{"formula": "GeSi2O6", "sg": "C222", "case": "+2% biaxial strain in the (100) plane", "xc": "rigid-ion Morse (force field)", "E_strain [meV/atom]": 7.167, "⟨σ∥⟩ (tension positive) [GPa]": 3.864}